ωB97X-D3(BJ) predicts that gas-phase CH<sub>3</sub>CH<sub>2</sub>I activation by Pt(CH<sub>2</sub>CHCH<sub>2</sub>)<sub>2</sub> through oxidative addition to yield Pt(CH<sub>2</sub>CHCH<sub>2</sub>)<sub>2</sub>(C<sub>2</sub>H<sub>5</sub>)I has a Hirshfeld charge on Pt in the product of 0.47 e.